First-principles data

We ran PET-MAD (a learned potential, unrelaxed) on Se for Ge in the film (site 5, with 4 Ti, 1 Ge and 1 Si as neighbours) at a contact of amorphous Ti0.50(Si,Ge)0.50 on Si0.5Ge0.5, sample 5 and found that its E_seg relative to the bulk is -3.22 eV.
When Se for Si in the film (site 6, with 7 Ti and 2 Si as neighbours) at a contact of amorphous Ti0.50Si0.50 on Si, wide sample 3 is calculated with HSE06 with spin–orbit coupling, the E_seg relative to the bulk is -1.27 eV and the electron barrier height shift is 0.0476 eV.